Simulation summary

We ran HSE06 on tetragonal SnCd2GeP4 (I-4) and found that its calculated E_gap is 1.47 eV.
When rhombohedral GaCdSbSe (R3m) is calculated with HSE06, the calculated E_gap is 0.97 eV.